Calculated properties

Formula; Symmetry; System; Functional; Mean density of states in a window of roughly ±0.4 eV centred on EF [states/eV per atom]
hcp iridium; #194; neutral single vacancy, periodic cell with 36 atoms; DFT (r2SCAN); 1.167